Simulation summary

[DFT-r2SCAN] Y5CuIn4 (P4/mmm): mean atomic volume = 25.3 Å³ per atom